First-principles data

An In atom (neighbours O at 2.13, 2.14, 2.14, 2.15, 2.39 and 2.57 Å; nearest metal Ga at 3.00 Å; 4.71 Å from the defect) at an O vacancy (charge +1; the missing O was bonded to 1 Ga and 2 Zn; nearest metals Ga at 1.6 Å, Zn at 2.0 Å, Zn at 2.4 Å, Ga at 2.7 Å and Ga at 2.7 Å) in a-InGaZnO4 obtained at a quenching rate of 270 K ps⁻¹ was studied in r²SCAN (remark: not checked against measurements; a learned potential made the glass; this method's Ga and In couplings were 30 to 70% too small in two measured radicals; the isotropic part lacks core polarization; this form is never the stable one in HSE06), where its isotropic ¹¹⁵In hyperfine coupling equals 54.2 MHz, its principal ¹¹⁵In hyperfine value (smallest in size) equals 53.1 MHz, its principal ¹¹⁵In hyperfine value (middle in size) equals 53.2 MHz and its principal ¹¹⁵In hyperfine value (largest in size) equals 56.3 MHz.